DFT results

titanium disilicide [#70], Mo_Si defect, a < b < c / LAK + defect scattering theory (remark: not checked against measurements) / isotropic average of the dilute-limit defect resistivity per at.% 28.2 μΩ cm per at.%